Calculated properties

Compound  System  Functional  Remark  Interaction energy (0.3 Å apart) [eV]  Interaction energy (0.35 Å apart) [eV]  Interaction energy (0.4 Å apart) [eV]  Interaction energy (0.45 Å apart) [eV]  Interaction energy (0.5 Å apart) [eV]  Interaction energy (0.6 Å apart) [eV]
isolated neutral Kr–Rb atom pair  lowest potential curve found, separated-atom asymptote set to zero  scalar-relativistic MP2  not checked against measurements  8503.3  5760.0  3988.3  2872.2  2148.4  1166.8